First-principles data

MgB2Si2 (Pnnm) by LAK => DOS near EF (about ±0.4 eV) 0.173 states/eV per atom
ScAgGe (P-62m), (10-10) surface plane, 3.9 Å thick by DFT (r2SCAN) => work function Φ 3.96 eV
ordered Sn0.25Ge0.25Si0.5O2 (P1) by RPBE => electron effective mass 0.61 m_e
LiAgIn2S4 (C2) by DFT-PBE => computed energy gap 1.34 eV